Calculated properties

crystal & system & theory & remark & heat of reaction at 298 K (ΔH) [eV] \\
\hline
reaction Ru(C2H5)Cp(CO)2(g) + 16 O3(g) → Ru(s) + 9 CO2(g) + 5 H2(g) + 16 O2(g) & - & ωB97M(2) with measured sublimation enthalpies & the same calculation in ωB97M-V missed its lab check & -63.14 \\
reaction [RuCl2(CO)3]2(g) + 5 SiH4(g) → Ru2Si3(s) + 2 SiCl2(g) + 6 CO(g) + 10 H2(g) & - & CCSD(T) with measured sublimation enthalpies and rev-vdW-DF2's formation energy of the solid & - & 0.25 \\
reaction TiCpCl3(g) + 2 SiCl4(g) + 8 H2(g) → TiSi2(s) + 5/2 C2H4(g) + 11 HCl(g) & - & ωB97M(2) with measured sublimation enthalpies and rev-vdW-DF2's formation energy of the solid & the same calculation in ωB97M-V missed its lab check & 8.66 \\
reaction Ir(cod)Cp(g) + 13 (CH3)2NNH2(g) → Ir(s) + 13 CH3NCH2(g) + 13 HCN(g) + 43/2 H2(g) & cod: 1,5-cyclooctadiene & ωB97M-V with measured sublimation enthalpies & this method missed its lab check & 17.85 \\
Rh(CH2CHCH2)3 + 15/2 HCHO → Rh + 9/2 C2H4 + 15/2 CO + 6 H2 (Rh solid, all other species in the gas phase) & - & ωB97M-V with measured sublimation enthalpies & this method missed its lab check & -0.43 \\
reaction TaCp(CO)4(g) + 2 SiH3CH3(g) → TaSi2(s) + 7/3 CH3CCH(g) + 4 CO(g) + 23/6 H2(g) & - & CCSD(T) with measured sublimation enthalpies and rev-vdW-DF2's formation energy of the solid & - & 4.72 \\
reaction Mo(PhMe)2(g) + 28/3 O3(g) → Mo(s) + 14 CO2(g) + 8 H2(g) & - & CCSD(T) with measured sublimation enthalpies & - & -73.77 \\
the reaction 2 Ni(CH2CHCH2)Cp(g) + SiH2Cl2(g) → Ni2Si(s) + 2 CpH(g) + 2 CH2CCH2(g) + 2 HCl(g) & - & ωB97M-V with measured sublimation enthalpies and rev-vdW-DF2's formation energy of the solid & this method missed its lab check & 0.19 \\